Computed values

Formula; Symmetry; Method; Net moment [μB per atom]
Ba₄HfSnRu₂O₁₂; R3̄m, no. 166; N12; 0.20